| Compound | Space group | Method | Result |
|---|---|---|---|
| hexagonal YFO (YFeO3) | P63/mmc | r2SCAN+U | nearest neighbours (Fe–O) 1.93 Å; nearest neighbours (Y–O) 2.27 Å |
| C15H15Hf | P63/m | r2SCAN+rVV10 | nearest neighbours (C–H) 1.08 Å; nearest neighbours (Hf–C) 2.53 Å |